- LiFeP (P4/nmm), Cd substituting for Li, 25% Cd: PBEsol unit-cell parameter a 3.708 Å
- Sc8P3I3 (P-1), Te substituting for I (site 1 of 2), 1 in 6: PBE unit-cell parameter a 3.780 Å, unit-cell parameter b 7.027 Å, unit-cell parameter c 12.88 Å, ⟨d⟩ from the doped site to its 6 NNs 2.825 Å, lattice volume change on a per-atom basis -0.094 %
- rhombohedral MgScAlO$_{4}$ (R3m, no. 160), Sn dopant on an Al site (Sn$_{\mathrm{Al}}$), 1 in every 4, with +0.5% equibiaxial strain parallel to (0001) in the ordered crystal's frame: PBE unit-cell parameter a 3.285 Å, unit-cell parameter c 25.73 Å, ⟨d⟩ from the doped site to its 5 NNs 2.102 Å, lattice volume change on a per-atom basis 3.078 %
- 2H-SiC (P63mc), As substituting for C, under +1.5% of biaxial strain in the (0001) plane, 1 in 18: PBE unit-cell parameter a 3.136 Å, unit-cell parameter c 5.156 Å, ⟨d⟩ from the doped site to its 4 NNs 2.242 Å, lattice volume change on a per-atom basis 1.691 %
- hexagonal Mn$_{3}$Pt (P6$_{3}$/mmc, no. 194): LDA unit-cell parameter a 5.115 Å, unit-cell parameter c 3.964 Å, crystallographic density D$_{x}$ 13.31 g/cc, average nearest-neighbor distance ⟨d$_{NN}$⟩ 2.380 Å, shortest nearest-neighbor distance 2.322 Å
- orthorhombic TaNb$_{4}$N$_{5}$ (Amm2, no. 38), F dopant on a N site (F$_{\mathrm{N}}$) (site 3 of 5), doped with 10% fluorine: PBEsol unit-cell parameter a 2.874 Å, unit-cell parameter b 2.925 Å, unit-cell parameter c 25.88 Å, ⟨d⟩ from the doped site to its 6 NNs 2.342 Å, lattice volume change on a per-atom basis 2.168 %
- tetragonal CaCuO$_{2}$ (P4/mmm, no. 123): PBE unit-cell parameter a 3.877 Å, unit-cell parameter c 3.201 Å [lab value: a = 3.85, c = 3.16 Å (tetragonal)]
- HfTiGeSi$_{3}$, (100) film, slab thickness of about 9 Å, surface indexed in the ordered cell: PBEsol unit-cell parameter a 5.029 Å, unit-cell parameter b 8.435 Å, average nearest-neighbor distance ⟨d$_{NN}$⟩ 2.561 Å, thickness d from the bottommost to the topmost atom 6.458 Å
- MnCo4Ni3 (P-4m2): PBEsol unit-cell parameter a 3.489 Å, unit-cell parameter c 6.943 Å
- orthorhombic WTaSi$_{4}$ (Cmmm, no. 65): PBE unit-cell parameter a 4.605 Å, unit-cell parameter b 8.018 Å, unit-cell parameter c 4.606 Å, crystallographic density D$_{x}$ 9.318 g/cc, average nearest-neighbor distance ⟨d$_{NN}$⟩ 2.661 Å, shortest nearest-neighbor distance 2.661 Å
- orthorhombic ZrTiH$_{2}$ (Pmmm, no. 47): PBE unit-cell parameter a 3.067 Å, unit-cell parameter b 3.147 Å, unit-cell parameter c 4.794 Å
- hexagonal BaAlSi (P$\bar{6}$m2, no. 187), Ga dopant on a Si site (Ga$_{\mathrm{Si}}$), doped with 12.5% gallium: r2SCAN unit-cell parameter a 4.326 Å, unit-cell parameter c 5.202 Å, ⟨d⟩ from the doped site to its 3 NNs 2.495 Å, lattice volume change on a per-atom basis 0.932 %